Simulation summary

## LiLaV2O7 in I-4m2
r²SCAN results
D_calc: 4.630 g/cm3
average nearest-neighbor distance: 1.906 angstrom
lattice parameter a: 3.670 angstrom
c-axis lattice parameter: 19.16 angstrom
mean distance between the vanadium site and the 5 closest atoms: 1.826 angstrom

## rhombohedral PbSnSbBi in R3m, rhombohedral
PBE results
D_calc: 7.887 g/cm3
average nearest-neighbor distance: 3.188 angstrom
lattice parameter a: 4.901 angstrom
c-axis lattice parameter: 19.93 angstrom
mean distance between the antimony site and the 4 closest atoms: 3.187 angstrom

## IrCoNi2Si8 in Cm
PBE results
D_calc: 5.966 g/cm3
average nearest-neighbor distance: 2.338 angstrom
lattice parameter a: 12.88 angstrom
b lattice parameter: 3.868 angstrom
c-axis lattice parameter: 6.729 angstrom
β (conventional cell): 99.77 deg

## In2GaSbN4 in Cm
PBE results
D_calc: 6.375 g/cm3
average nearest-neighbor distance: 2.072 angstrom
lattice parameter a: 13.20 angstrom
b lattice parameter: 3.430 angstrom
c-axis lattice parameter: 5.966 angstrom
β (conventional cell): 113.0 deg

## monoclinic ReNbS2Se2 in Cm, monoclinic
PBE+D3(BJ) results
D_calc: 7.398 g/cm3
average nearest-neighbor distance: 2.444 angstrom
lattice parameter a: 12.51 angstrom
b lattice parameter: 3.241 angstrom
c-axis lattice parameter: 5.616 angstrom
β (conventional cell): 98.75 deg

## PtAgCuNi in Pmmm
PBEsol results
D_calc: 13.29 g/cm3
average nearest-neighbor distance: 2.586 angstrom
lattice parameter a: 2.747 angstrom
b lattice parameter: 4.382 angstrom
c-axis lattice parameter: 4.414 angstrom
mean distance between the nickel site and the 12 closest atoms: 2.705 angstrom

## rhombohedral ordered Cd0.5Zn0.5S in R-3m, rhombohedral
PBE results
D_calc: 5.383 g/cm3
average nearest-neighbor distance: 2.616 angstrom
lattice parameter a: 3.740 angstrom
c-axis lattice parameter: 18.48 angstrom
mean distance between the sulfur site and the 6 closest atoms: 2.655 angstrom

## LaTaCoAu in Amm2
PBEsol results
D_calc: 11.84 g/cm3
lattice parameter a: 3.551 angstrom
b lattice parameter: 3.298 angstrom
c-axis lattice parameter: 13.79 angstrom
mean distance between the tantalum site and the 7 closest atoms: 2.691 angstrom

## tetragonal CoRuMo2 in P4/mmm, tetragonal
PBEsol results
D_calc: 10.87 g/cm3
average nearest-neighbor distance: 2.626 angstrom
lattice parameter a: 2.685 angstrom
c-axis lattice parameter: 7.460 angstrom
mean distance between the molybdenum site and the 14 closest atoms: 2.815 angstrom

## tetragonal Hf2LaKSe6 in P4/mmm, tetragonal
PBE results
D_calc: 5.956 g/cm3
average nearest-neighbor distance: 2.799 angstrom
lattice parameter a: 5.210 angstrom
c-axis lattice parameter: 10.36 angstrom
mean distance between the hafnium site and the 6 closest atoms: 2.618 angstrom

## orthorhombic CuNi in Cmmm, orthorhombic
PBEsol results
D_calc: 9.368 g/cm3
average nearest-neighbor distance: 2.418 angstrom
lattice parameter a: 2.576 angstrom
b lattice parameter: 4.094 angstrom
c-axis lattice parameter: 4.110 angstrom
shortest Ni–X distance (X any atom): 2.418 angstrom

## TiMo2Al in Fm-3m
LDA results
D_calc: 7.497 g/cm3
average nearest-neighbor distance: 2.677 angstrom
lattice parameter a: 6.183 angstrom
mean distance between the molybdenum site and the 8 closest atoms: 2.677 angstrom

## HfZrN2 in R-3m
PBEsol results
D_calc: 10.66 g/cm3
average nearest-neighbor distance: 2.248 angstrom

## cubic MgOsYLu in F-43m, cubic, under uniaxial strain of -0.8% in the [110] direction
PBEsol results
D_calc: 9.637 g/cm3
average nearest-neighbor distance: 2.978 angstrom
minimum first-shell coordination distance d_min of Os: 2.975 angstrom
longest center-to-vertex distance in the Os coordination polyhedron: 3.008 angstrom
average transverse strain: 0.297 %

## monoclinic ordered Cd0.5Hg0.5I2 in C2/m, monoclinic
PBE+D3(BJ) results
D_calc: 6.324 g/cm3
average nearest-neighbor distance: 3.008 angstrom
lattice parameter a: 13.86 angstrom
b lattice parameter: 4.268 angstrom
c-axis lattice parameter: 7.403 angstrom
β (conventional cell): 100.1 deg

## tetragonal NiRuHf2 in I4/mmm, tetragonal
PBE results
D_calc: 12.88 g/cm3
average nearest-neighbor distance: 2.786 angstrom

## SrZrRu2Si2 in P4mm
PBE results
D_calc: 5.848 g/cm3
average nearest-neighbor distance: 2.615 angstrom
lattice parameter a: 4.155 angstrom
c-axis lattice parameter: 7.189 angstrom
mean distance between the zirconium site and the 9 closest atoms: 2.894 angstrom

## rhombohedral ordered PbS0.5Se0.5 in R-3m, rhombohedral
PBEsol results
D_calc: 8.091 g/cm3
average nearest-neighbor distance: 2.979 angstrom
lattice parameter a: 4.241 angstrom
c-axis lattice parameter: 20.77 angstrom
mean distance between the lead site and the 6 closest atoms: 2.999 angstrom

## orthorhombic CSi5 in Imm2, orthorhombic
PBEsol results
D_calc: 2.603 g/cm3
average nearest-neighbor distance: 2.058 angstrom
lattice parameter a: 3.536 angstrom
b lattice parameter: 10.81 angstrom
c-axis lattice parameter: 5.089 angstrom
mean distance between the carbon site and the 4 closest atoms: 1.963 angstrom

## cubic ordered In0.75Ga0.25N in Pm-3m, cubic
PBE results
D_calc: 7.885 g/cm3
average nearest-neighbor distance: 2.313 angstrom
lattice parameter a: 4.626 angstrom
mean distance between the gallium site and the 6 closest atoms: 2.313 angstrom

## Hf3WO8 in C222
r²SCAN results
D_calc: 8.663 g/cm3
average nearest-neighbor distance: 2.037 angstrom
lattice parameter a: 5.643 angstrom
b lattice parameter: 10.21 angstrom
c-axis lattice parameter: 5.636 angstrom
mean distance between the tungsten site and the 6 closest atoms: 2.031 angstrom

## orthorhombic PtW3Si5 in Imm2, orthorhombic
PBE results
D_calc: 11.52 g/cm3
average nearest-neighbor distance: 2.605 angstrom
lattice parameter a: 3.158 angstrom
b lattice parameter: 9.867 angstrom
c-axis lattice parameter: 8.204 angstrom
mean distance between the platinum site and the 10 closest atoms: 2.698 angstrom

## tetragonal CaAg2NI in P4/mmm, tetragonal
PBE results
D_calc: 6.340 g/cm3
average nearest-neighbor distance: 2.507 angstrom
lattice parameter a: 4.533 angstrom
c-axis lattice parameter: 5.056 angstrom
mean distance between the silver site and the 2 closest atoms: 2.267 angstrom

## trigonal InBN2 in P3m1, trigonal
rev-vdW-DF2 results
D_calc: 6.391 g/cm3
average nearest-neighbor distance: 1.868 angstrom
lattice parameter a: 2.976 angstrom
c-axis lattice parameter: 10.41 angstrom
mean distance between the In site and its first-shell neighbors: 2.096 angstrom

## MoGa7 in Fm-3m
PBEsol results
remark: doubtful
D_calc: 7.562 g/cm3

## Si3As4 in P-43m
PBE results
D_calc: 4.115 g/cm3
average nearest-neighbor distance: 2.427 angstrom
lattice parameter a: 5.371 angstrom
mean distance between the silicon site and the 4 closest atoms: 2.427 angstrom

## monoclinic Ga2Sb2Se3Te3 in Cm, monoclinic
PBE+D3(BJ) results
D_calc: 6.368 g/cm3
average nearest-neighbor distance: 2.792 angstrom
lattice parameter a: 6.915 angstrom
b lattice parameter: 4.007 angstrom
c-axis lattice parameter: 19.00 angstrom
β (conventional cell): 96.61 deg

## Ca2AuAgSb4 in P-4m2
PBEsol results
D_calc: 7.516 g/cm3
average nearest-neighbor distance: 2.998 angstrom
lattice parameter a: 4.428 angstrom
c-axis lattice parameter: 9.825 angstrom
mean distance between the calcium site and the 12 closest atoms: 3.272 angstrom

## vacancy-ordered double perovskite MoRb2Cl6
PBE results
D_calc: 2.992 g/cm3
average nearest-neighbor distance: 2.666 angstrom
lattice parameter a: 10.21 angstrom
mean distance between the molybdenum site and the 6 closest atoms: 2.396 angstrom
experiment: a = 9.99 Å (K2PtCl6 type, X-ray powder diffraction)

## rhombohedral AlAuSe2 in R3m, rhombohedral
PBEsol results
D_calc: 6.377 g/cm3
average nearest-neighbor distance: 2.438 angstrom
lattice parameter a: 4.208 angstrom
c-axis lattice parameter: 19.45 angstrom
mean distance between the selenium site and the 4 closest atoms: 2.547 angstrom

## trigonal ScBi2Ag3Se6 in P-3m1, trigonal
r²SCAN results
D_calc: 7.301 g/cm3
average nearest-neighbor distance: 2.854 angstrom
lattice parameter a: 4.086 angstrom
c-axis lattice parameter: 19.83 angstrom
mean distance between the scandium site and the 6 closest atoms: 2.772 angstrom

## trigonal ordered WS0.5Se1.5 in P3m1, trigonal
r2SCAN+D3(BJ) results
D_calc: 8.874 g/cm3
average nearest-neighbor distance: 2.490 angstrom